Computed values

With WC, we obtain for Cs₄IrS₂O₂ (space group P1̄) a density of states N(E) averaged over approximately EF ± 0.4 eV of 0.528 states/eV per atom, an electron spin polarization in an energy window around EF of 42.95 % and a maximum local spin moment of 0.360 Bohr magnetons. Calculations on InSb₂Se₄ (space group C2/m) with rev-vdW-DF2 yield a density of states N(E) averaged over approximately EF ± 0.4 eV of 0.379 states/eV per atom. With r²SCAN, we obtain for WAl5 (space group P6322) a density of states N(E) averaged over approximately EF ± 0.4 eV of 0.175 states/eV per atom. Calculations on Ta2PdS6 (space group C2/m) with r²SCAN+D3(BJ)-ATM yield a density of states N(E) averaged over approximately EF ± 0.4 eV of 0.096 states/eV per atom.